Calculated properties

compound  space group  case  theory  result
PtGa26As27  F-43m, No. 216  -  r²SCAN  calculated energy gap 0.0 eV
CaGa2S4  Cccm  (011) surface  r2SCAN+rVV10  IP 6.8 eV